First-principles data

compound & space group & system & theory & remark & gallium-69 contact hyperfine constant [MHz] & ⁶⁹Ga anisotropic hyperfine parameter b (A∥ = a + 2b) [MHz] \\
\hline
wurtzite GaN & P63mc & Zn on Ga's site next to Zn on Ga's site, charge 0, spin 1, about Cs symmetry, nucleus: Ga with 4 N at 1.92 to 1.97 Å, 3.3 Å from the atom with the most spin & r2SCAN on HSE06 geometries & probably depends on the cell's size; the isotropic part lacks core polarization; in a test radical the isotropic part was over 25% off the all-electron value & -19.0 & 0.83 \\